one Ni atom on free-standing monolayer GaS with one S vacancy in the upper face was studied in HSE06+rVV10 on r²SCAN+rVV10 geometries (remark: not checked against measurements), where its cross-layer diffusion barrier from the global-minimum site equals 2.86 eV.
Within harmonic transition-state theory on r²SCAN+rVV10//rev-vdW-DF2, the reaction CH3CHO* → CH3CO* + H* on Ru(0001) (remark: the same calculation in rev-vdW-DF2 missed its lab check on barriers) is found to have a log10(kf/s⁻¹) at 200 °C of 13.0, a log10(kf/s⁻¹) at 300 °C of 13.1, a log10(kf/s⁻¹) at 400 °C of 13.1, a 300 °C reverse rate constant per site at unit coverages, log10(k/s⁻¹) of 5.6 and a log10 of the reactive sticking probability at 300 °C of 0.0.
a shorted FeCAP made of (001)-oriented Pca21 Hf₀.₅Zr₀.₅O₂ and (0001)-oriented, boron-terminated TiB₂ electrodes (8 cation planes thick, ordered alloy, AlB2-type TiB2 strained to fit the film, abrupt single-domain model, polarization counted from cubic fluorite, at the interface that the polarization points toward) was studied in r²SCAN+rVV10 (remark: not checked against measurements; the film reconstructed here), where its surface density of contacts between the film's Hf and the electrode's Ti equals 2.5 per nm², its smallest interatomic separation between film-side Hf and electrode-side Ti equals 3.77 Å and its average Hf(film)–Ti(electrode) bond length equals 3.79 Å.
polar orthorhombic (Pca21) HfO2 with Sr on 3.12% of the cation sites and compensating vacancies on 1.56% of the O sites ((001) film at +1% biaxial strain, one quasi-random Hf31SrO63 cell, single domain, axis 1 the long one and 3 along the polarization as counted from fluorite) was studied in DFT-LDA (remark: not checked against measurements), where its substrate-clamped piezoelectric constant d33,f in the out-of-plane direction equals -4.66 pm/V.
ZrO₂ with the monoclinic P21/c structure and dual cation substitution by Ga (6.25%) and Nb (6.25%) (zero stress, one Zr₂₈Ga₂Nb₂O₆₄ special quasirandom structure (SQS)) was studied in DFT-LDA, where its average clamped static dielectric constant equals 20.5, its lowest principal static dielectric constant at constant strain equals 16.7, its middle principal static relative permittivity at fixed strain equals 21.5 and its highest principal static k value at fixed strain equals 23.2.
gaseous Bi(OH) was studied in r²SCAN-D4//PBE0-D3(BJ), where its ΔE(BS singlet − triplet) equals 26.3 kJ mol⁻¹.
A C atom (bonded to 2 C and N) of intact adsorbed aniline on bare Ge(100) slab with p(2×2) dimer buckling (surface coverage 0.78 nm⁻²) was studied in r²SCAN ΔSCF on r²SCAN+rVV10 geometries (remark: not checked against measurements; less sure, as electrons probably drifted into a level that the hole pulls down), where its C 1s binding energy shift vs. C bound to N and 2 C in gaseous aniline equals -0.19 eV and its final-state (screening) part of the C 1s shift (relative to C bonded to N and 2 C in gaseous aniline) equals -1.92 eV.
an isolated pair of neutral Be and Ni atoms (lowest electronic state found, spin-unrestricted) was studied in scalar-relativistic MP2 (remark: unlike r2SCAN's), where its net number of unpaired spins at a separation of 0.25 Å equals 0.00, its net number of unpaired spins at a separation of 0.3 Å equals 0.00, its net number of unpaired spins at a separation of 0.35 Å equals 0.00, its net number of unpaired spins at a separation of 0.4 Å equals 0.00, its net number of unpaired spins at a separation of 0.45 Å equals 0.00 and its net number of unpaired spins at a separation of 0.5 Å equals 0.00.